Simulation summary

crystal	space group	system	functional	remark	result
PtIn2	Fm-3m	Si substituting for Pt, 6.25% Si	vdW-DF3-opt1	doubtful	density of states within about 0.4 eV of the Fermi level 0.363 states/eV per atom
(100) LaAuZn₂In surface	I4̄m2	film thickness 4.4 Å	SevenNet-l3i5 (machine-learned potential)	-	surface energy 0.60 J/m2